DFT results

According to r2SCAN, Cr1 Ni1 Rh2 (P4/mmm, #123) (remark: doubtful) has a density ρ of 10.18 g/cm³, an average nearest-neighbor distance of 2.618 Å, a mean separation ⟨d⟩ between rhodium and its 12 closest neighbors of 2.634 Å and a mean separation ⟨d⟩ between nickel and its 12 closest neighbors of 2.634 Å.
At the r2SCAN level, Al2 Ga1 In1 P2 Sb2 (P1, #1) shows a density ρ of 4.394 g/cm³, an average nearest-neighbor distance of 2.476 Å, a unit-cell parameter a of 5.912 Å, a b of 5.923 Å, a c-axis length of 7.181 Å and a mean separation ⟨d⟩ between gallium and its 4 closest neighbors of 2.528 Å.
According to r2SCAN, Co2 Fe7 Hf1 Zr2 (C2, #5) has a density ρ of 8.570 g/cm³, an average nearest-neighbor distance of 2.534 Å, a unit-cell parameter a of 8.573 Å, a b of 4.919 Å, a c-axis length of 8.486 Å and an angle between the a and c axes of the conventional cell of 109.6 deg.
At the PBEsol level, Ru2TaVO8 (Imm2) shows a density ρ of 7.465 g/cm³, an average nearest-neighbor distance of 1.922 Å, a unit-cell parameter a of 6.621 Å, a b of 6.670 Å, a c-axis length of 5.661 Å and a mean separation ⟨d⟩ between ruthenium and its 6 closest neighbors of 1.981 Å.
According to r2SCAN, Gd2S3-type yttrium oxide (Pnma, #62) has a density ρ of 5.859 g/cm³, an average nearest-neighbor distance of 2.265 Å, a unit-cell parameter a of 5.974 Å, a b of 3.315 Å, a c-axis length of 12.93 Å and a mean separation ⟨d⟩ between yttrium and its 7 closest neighbors of 2.369 Å. Experimentally, Y2O3 (cubic, Ia-3) has a density of 5.03 g/cm³ (theoretical density).
According to r2SCAN, Co2 In1 Y2 (C2/c, #15) has a density ρ of 6.697 g/cm³, an average nearest-neighbor distance of 2.591 Å, a unit-cell parameter a of 9.841 Å, a b of 5.499 Å, a c-axis length of 7.771 Å and an angle between the a and c axes of the conventional cell of 104.5 deg.
At the r2SCAN level, Al2 Ir5 Ru3 Ta6 (I4mm, #107) shows a density ρ of 16.33 g/cm³, an average nearest-neighbor distance of 2.691 Å, a unit-cell parameter a of 4.177 Å, a c-axis length of 28.02 Å, a mean separation ⟨d⟩ between ruthenium and its 13 closest neighbors of 2.820 Å and a mean separation ⟨d⟩ between iridium and its 13 closest neighbors of 2.859 Å.
According to r2SCAN+rVV10, Mn3 Rh1 Se8 (P-3m1, #164) has a density ρ of 6.099 g/cm³, an average nearest-neighbor distance of 2.480 Å, a unit-cell parameter a of 7.174 Å, a c-axis length of 5.495 Å and a mean separation ⟨d⟩ between manganese and its 6 closest neighbors of 2.480 Å.
At the r2SCAN level, O8 Ti3 Zr1 (I-42m, #121) shows a density ρ of 4.891 g/cm³, an average nearest-neighbor distance of 1.894 Å, a unit-cell parameter a of 4.850 Å, a c-axis length of 10.47 Å and a mean separation ⟨d⟩ between titanium and its 4 closest neighbors of 1.889 Å.
At the HSE06 level, Cs3 H3 K2 Na1 P3 (R3, #146) shows a density ρ of 2.667 g/cm³, an average nearest-neighbor distance of 2.322 Å, a unit-cell parameter a of 9.350 Å, a c-axis length of 14.70 Å, a mean separation ⟨d⟩ between sodium and its 6 closest neighbors of 3.161 Å and a mean separation ⟨d⟩ between potassium and its 6 closest neighbors of 3.257 Å.
According to HSE06, Ag1 Br1 Cl3 Cs2 Li1 (Pmm2, #25) has a density ρ of 3.643 g/cm³, an average nearest-neighbor distance of 2.758 Å, a unit-cell parameter a of 5.014 Å, a b of 5.200 Å, a c-axis length of 9.911 Å and a ⟨d_NN⟩ for Br of 2.684 Å.
According to r2SCAN, Ge1 Si1 Sn3 (Imma, #74) has a density ρ of 5.174 g/cm³, an average nearest-neighbor distance of 2.620 Å, a unit-cell parameter a of 4.330 Å, a b of 4.364 Å, a c-axis length of 31.04 Å and a mean separation ⟨d⟩ between silicon and its 4 closest neighbors of 2.571 Å.
According to r2SCAN, Co1 Ni1 Sc10 (P-1, #2) has a density ρ of 3.615 g/cm³, an average nearest-neighbor distance of 2.772 Å, a unit-cell parameter a of 5.788 Å, a b of 6.598 Å, a c-axis length of 7.783 Å and a mean separation ⟨d⟩ between cobalt and its 8 closest neighbors of 2.717 Å.
According to r2SCAN, Al1 In3 La4 O4 (I4mm, #107) has a density ρ of 5.827 g/cm³, an average nearest-neighbor distance of 2.603 Å, a unit-cell parameter a of 5.753 Å, a c-axis length of 17.07 Å, a mean separation ⟨d⟩ between indium and its 4 closest neighbors of 3.125 Å and a mean separation ⟨d⟩ between aluminum and its 4 closest neighbors of 3.055 Å.
At the r2SCAN level, Ba1 Cd1 Cu4 O6 (C2/m, #12) shows a density ρ of 6.215 g/cm³, an average nearest-neighbor distance of 2.003 Å, a unit-cell parameter a of 7.886 Å, a b of 7.132 Å, a c-axis length of 6.026 Å and an angle between the a and c axes of the conventional cell of 109.0 deg.
According to HSE06, lanthanum scandate (R-3c, #167) has a density ρ of 5.799 g/cm³, an average nearest-neighbor distance of 2.144 Å, a unit-cell parameter a of 5.760 Å, a c-axis length of 13.87 Å and a mean separation ⟨d⟩ between scandium and its 6 closest neighbors of 2.093 Å. Experimentally, LaScO3 (perovskite, Pnma) has a density of 5.786 g/cm³ (from unit-cell volume).